Simulation summary

[MACE-MPA-0 (machine-learned potential)] Ni4ZnSb [C2/m]: shear modulus (Hill average) = 44.48 GPa, Young's modulus (Hill average) = 121.3 GPa, Poisson's ratio (Hill average) = 0.363, longitudinal speed of sound in a polycrystal = 4.754 km/s, transverse speed of sound in a polycrystal = 2.202 km/s, elastic Debye temperature = 316.3 K
[MACE-MPA-0 (machine-learned potential)] HfTiN2O [I4mm] (remark: without LO-TO splitting): top optical phonon = 653 cm⁻¹
[optB88-vdW] TaNbMo2 [C2/m]: volume = 17 Å³ per atom
[DFT-HSE06] LaRh2Si2C [I4/mmm], in the unit cell of LaRh2Si2N: lowest optical phonon at the zone centre (negative if imaginary) = 105.3 cm⁻¹
[PET-MAD-S 1.6 (machine-learned potential)] CdHg4Te5 [I-4m2]: elastic constant C44 = 15.08 GPa, Poisson's ratio (Hill average) = 0.391, longitudinal speed of sound in a polycrystal = 2.613 km/s, transverse speed of sound in a polycrystal = 1.106 km/s, elastic Debye temperature = 113.3 K
[DFT-HSE06] Ba2ZrSnN4 [I-4]: calculated band gap = 3.1 eV
[DFT-HSE06] PtPdAgMg [Pmmm] (remark: without LO-TO splitting): top optical phonon = 243 cm⁻¹
[DFT-PBEsol] Rb2LaBiTeS3 [Pm]: volume = 31 Å³ per atom
[HISS] YCo2NiB [P4/mmm], in the unit cell of YRh2NiB (remark: doubtful; without LO-TO splitting): top optical phonon = 595 cm⁻¹
[DFT-r2SCAN] ScHfAl [P4/nmm], in the unit cell of ScHfSn: resistivity from phonons at 300 K (in the basal plane) = 62.84 μΩ cm, resistivity from phonons at 300 K (along c) = 145.6 μΩ cm, electron-phonon coupling constant λ = 0.525, electrons' mean free path at 300 K = 2.908 nm
[DFT-HSE06] Ag3AuSe2 [R-3m]: density = 6.243 g/cm³, mean distance to the nearest neighbour = 2.441 Å, lattice constant a = 8.315 Å, lattice constant c = 9.042 Å, mean distance from the Se site to its 4 nearest neighbours = 2.459 Å [experiment: Ag3AuSe2 (fischesserite, I4132): density 9.05 g/cm³ (calculated from X-ray cell)]
[HSE06+BSE] LuScInF7 [Amm2] (remark: doubtful): binding energy of the lowest direct exciton = 1.253 eV, energy of the lowest bright exciton = 4.282 eV, refractive index at 589 nm with excitons = 1.852
[MS-B86bl] RuCuAl2 [Fm-3m]: density of states within about 0.2 eV of the Fermi level = 0.389 states/eV per atom, mean Fermi velocity = 7.059 10⁵ m/s
[HISS] BaSr3Mg2Sb2As2 [Cm]: calculated band gap = 1.6 eV
[r2SCAN+D4] AsNO [Cc]: calculated band gap = 3.2 eV
[PET-MAD-S 1.6 (machine-learned potential)] BaMgAg2Ga [Imm2] (remark: doubtful: it relaxed to a cell whose proportions differ from the given one's by over 8%): volume = 25 Å³ per atom